DD-PBE0 on HSE06 geometries run on corundum (Al2O3), complex formed by gallium at the aluminum position and lanthanum at the aluminum position (Ga_Al–La_Al), charge +1, spin 1/2, about C1 symmetry, nucleus: O with 3 Al at 1.87 to 2.00 Å and 1 O at 2.13 Å, with the most spin finished: isotropic ¹⁷O hyperfine coupling a = -61.5 MHz, axial ¹⁷O hyperfine coupling b (A∥ = a + 2b) = -101 MHz, quadrupole coupling eQVzz/h of ¹⁷O = -10.2 MHz, net spin on the atom (in its Voronoi cell) = 0.616 electrons
DD-PBE0 on HSE06 geometries run on monoclinic HfO2 (space group P2_1/c), complex formed by scandium at the hafnium position and zirconium at the hafnium position (Sc_Hf–Zr_Hf), charge +1, spin 1, about C1 symmetry, nucleus: O with 3 Hf at 2.04 to 2.21 Å, 2.63 Å from the atom with the most spin finished: isotropic ¹⁷O hyperfine coupling a = -7.66 MHz, axial ¹⁷O hyperfine coupling b (A∥ = a + 2b) = -6.97 MHz, quadrupole coupling eQVzz/h of ¹⁷O = -1.77 MHz, net spin on the atom (in its Voronoi cell) = 0.085 electrons
r2SCAN on HSE06 geometries run on monoclinic ZrO2 (space group P21/c), Sn on Zr's site, charge -1, spin 1/2, about C1 symmetry, nucleus: O with 3 Zr at 2.12 to 2.21 Å, 2.53 Å from the atom with the most spin (remark: this charge is never the stable one; in a test radical the isotropic part was over 25% off the all-electron value) finished: isotropic ¹⁷O hyperfine coupling a = -31.9 MHz, axial ¹⁷O hyperfine coupling b (A∥ = a + 2b) = -5.14 MHz
PBEsol on HSE06 geometries run on rutile GeO2 (space group P42/mnm), Zn on Ge's site, charge 0, spin 1, about Cs symmetry, nucleus: O with 2 Ge at 1.87 to 1.91 Å and 1 Zn at 1.97 Å, 3.07 Å from the atom with the most spin (remark: another electronic state than HSE06's) finished: isotropic ¹⁷O hyperfine coupling a = -11.6 MHz, axial ¹⁷O hyperfine coupling b (A∥ = a + 2b) = -10.8 MHz, quadrupole coupling eQVzz/h of ¹⁷O = 7.32 MHz, net spin on the atom (in its Voronoi cell) = 0.214 electrons
DD-PBE0 on HSE06 geometries run on ordered Hf0.5Zr0.5O2 (space group Pc), complex formed by lanthanum at the zirconium position and a hydrogen interstitial defect (La_Zr–H_i), polar orthorhombic phase, Hf and Zr in alternate (001) planes, charge +1, spin 1/2, about C1 symmetry, nucleus: O with 1 O at 2.07 Å, 1 Hf at 2.08 Å, 1 Zr at 2.12 Å and 1 La at 2.31 Å, with the most spin (remark: a lower, rearranged state exists) finished: isotropic ¹⁷O hyperfine coupling a = -56.0 MHz, axial ¹⁷O hyperfine coupling b (A∥ = a + 2b) = -84.3 MHz, quadrupole coupling eQVzz/h of ¹⁷O = -8.65 MHz, net spin on the atom (in its Voronoi cell) = 0.511 electrons
PBEsol on HSE06 geometries run on β-Ga2O3 (space group C2/m), complex formed by lithium at the gallium position and nitrogen at the oxygen position (Li_Ga–N_O), charge 0, spin 1/2, on the O site with 3 Ga at a mean 1.91 Å and the Ga site with 6 O at a mean 2.00 Å, about C1 symmetry, nucleus: O with 3 Ga at 1.83 to 1.99 Å, 2.63 Å from the atom with the most spin finished: isotropic ¹⁷O hyperfine coupling a = -6.39 MHz, axial ¹⁷O hyperfine coupling b (A∥ = a + 2b) = -4.62 MHz, quadrupole coupling eQVzz/h of ¹⁷O = 5.06 MHz, net spin on the atom (in its Voronoi cell) = 0.027 electrons
DFT-HSE06 run on rutile (TiO2), ruthenium at the titanium position (Ru_Ti), charge 0, spin 1, about D2h symmetry, nucleus: O with 3 Ti at 1.91 to 1.99 Å, 5.39 Å from the atom with the most spin, mean of 4 alike finished: isotropic ¹⁷O hyperfine coupling a = -0.23 MHz, axial ¹⁷O hyperfine coupling b (A∥ = a + 2b) = -0.23 MHz, net spin on the atom (in its Voronoi cell) = 0.003 electrons, net p spin on the atom (in its PAW sphere) = 0.002 electrons
r2SCAN on HSE06 geometries run on bixbyite In2O3 (space group Ia-3), Ir on In's site, charge +2, spin 1, on the In site with 6 O at a mean 2.18 Å, about Ci symmetry, nucleus: O with 1 Ir at 1.91 Å and 3 In at 2.27 to 2.40 Å, 1.91 Å from the atom with the most spin, mean of 2 alike (remark: in a test radical the isotropic part was over 25% off the all-electron value) finished: isotropic ¹⁷O hyperfine coupling a = -15.2 MHz, axial ¹⁷O hyperfine coupling b (A∥ = a + 2b) = 9.09 MHz
r2SCAN on HSE06 geometries run on MgO, complex formed by lithium at the magnesium position and nitrogen at the oxygen position (Li_Mg–N_O), charge +3, spin 1/2, about Cs symmetry, nucleus: O with 1 N at 1.36 Å and 4 Mg at 2.13 to 2.41 Å, 1.36 Å from the atom with the most spin, mean of 2 alike (remark: in a test radical the isotropic part was over 25% off the all-electron value) finished: isotropic ¹⁷O hyperfine coupling a = -26.9 MHz, axial ¹⁷O hyperfine coupling b (A∥ = a + 2b) = -29.5 MHz
DD-PBE0 on HSE06 geometries run on alpha-quartz SiO2, complex formed by magnesium at the silicon position and a copper interstitial defect (Mg_Si–Cu_i), charge +2, spin 3/2, about C1 symmetry, nucleus: O with 1 Si at 1.63 Å, 1 Cu at 1.85 Å and 1 Mg at 1.92 Å, 3.13 Å from the atom with the most spin finished: isotropic ¹⁷O hyperfine coupling a = -10.9 MHz, axial ¹⁷O hyperfine coupling b (A∥ = a + 2b) = -3.26 MHz, quadrupole coupling eQVzz/h of ¹⁷O = 4.06 MHz, net spin on the atom (in its Voronoi cell) = 0.056 electrons
DFT-HSE06 run on zircon-type HfSiO4, iron at the hafnium position (Fe_Hf), charge -1, spin 5/2, about D2d symmetry, nucleus: O with 1 Si at 1.61 Å, 1 Hf at 2.06 Å and 1 Fe at 2.32 Å, 2.32 Å from the atom with the most spin, mean of 4 alike finished: isotropic ¹⁷O hyperfine coupling a = -6.29 MHz, axial ¹⁷O hyperfine coupling b (A∥ = a + 2b) = -2.65 MHz, quadrupole coupling eQVzz/h of ¹⁷O = -2.91 MHz, field-gradient asymmetry η = 0.78, net spin on the atom (in its Voronoi cell) = 0.061 electrons, net s spin on the atom (in its PAW sphere) = 0.004 electrons
DD-PBE0 on HSE06 geometries run on wurtzite ZnO (space group P63mc), Ir on Zn's site, charge +2, spin 1/2, about Cs symmetry, nucleus: O with 1 Ir at 1.92 Å and 3 Zn at 2.03 to 2.11 Å, 1.92 Å from the atom with the most spin (remark: sensitive to the k-mesh) finished: isotropic ¹⁷O hyperfine coupling a = -23.8 MHz, axial ¹⁷O hyperfine coupling b (A∥ = a + 2b) = -16.3 MHz, quadrupole coupling eQVzz/h of ¹⁷O = 5.28 MHz, net spin on the atom (in its Voronoi cell) = 0.089 electrons
DD-PBE0 on HSE06 geometries run on bixbyite Y2O3, complex formed by aluminum at the yttrium position and aluminum at the yttrium position (Al_Y–Al_Y), charge -1, spin 1/2, on the Y site with 6 O at a mean 2.28 Å and the Y site with 6 O at a mean 2.28 Å, about C1 symmetry, nucleus: O with 4 Y at 2.23 to 2.35 Å, 4.47 Å from the atom with the most spin finished: isotropic ¹⁷O hyperfine coupling a = -15.7 MHz, axial ¹⁷O hyperfine coupling b (A∥ = a + 2b) = -3.68 MHz, quadrupole coupling eQVzz/h of ¹⁷O = -1.05 MHz, net spin on the atom (in its Voronoi cell) = 0.067 electrons
PBEsol on HSE06 geometries run on ZrSiO4 (space group I41/amd), Y on Zr's site next to interstitial H, charge -1, spin 1/2, about C1 symmetry, nucleus: O with 1 Si at 1.61 Å and 2 Zr at 2.16 to 2.20 Å, 2.16 Å from the atom with the most spin (remark: this charge is never the stable one) finished: isotropic ¹⁷O hyperfine coupling a = 5.31 MHz, axial ¹⁷O hyperfine coupling b (A∥ = a + 2b) = -1.07 MHz, net spin on the atom (in its Voronoi cell) = 0.029 electrons
PBEsol on HSE06 geometries run on hexagonal La2O3, complex formed by silicon at the lanthanum position and strontium at the lanthanum position (Si_La–Sr_La), charge +1, spin 1/2, about C1 symmetry, nucleus: O with 5 La at 2.61 to 2.81 Å and 3 O at 2.80 to 2.98 Å, with the most spin (remark: a lower, rearranged state exists) finished: isotropic ¹⁷O hyperfine coupling a = -23.4 MHz, axial ¹⁷O hyperfine coupling b (A∥ = a + 2b) = -86.7 MHz, quadrupole coupling eQVzz/h of ¹⁷O = -9.93 MHz, net spin on the atom (in its Voronoi cell) = 0.612 electrons